Simulation summary

At the HSE06 ΔSCF on r²SCAN+rVV10 geometries level, an N atom (bonded to 2 C and Si) of intact adsorbed SiH2(NMe2)2 on monoclinic HfO2(-111) hydroxylated to 2.3 bridged and 2.3 terminal OH groups/nm² (adsorption density 0.76 nm⁻²) (remark: its lab check passed, but had no case like this; a bond of the surface opens) shows a N 1s BE (vs. E_vac of the adsorbate-free surface, one-point calibration to experiment) of 403.34 eV.